Calculated properties

the reaction Ru(PF2)(PF3)2* → Ru(PF2)(PF3)* + PF3* on Ru(0001) by harmonic transition-state theory on RPBE//rev-vdW-DF2 (remark: an earlier saddle may be higher) -> lg(k_fwd/s⁻¹) at 200 °C 7.1, lg(k_fwd/s⁻¹) at 300 °C 8.1, lg(k_fwd/s⁻¹) at 400 °C 8.8, log10 of the reverse reaction rate per site in s⁻¹ at unit coverages and 300 °C 7.7
W atom occupying an Ta site in amorphous Ta50C25N25, averaged over the different sites by r2SCAN (remark: not checked against measurements; a learned potential made the glass; sites were chosen for an easy hop of the host's atom) -> binding energy to a neighboring Ta vacancy (positive = attractive) -0.11 eV, migration energy for exchange with a neighbouring Ta vacancy 1.46 eV, E_a(vacancy hop) − E_a(Ta self-hop), from barrier difference minus vacancy binding 0.22 eV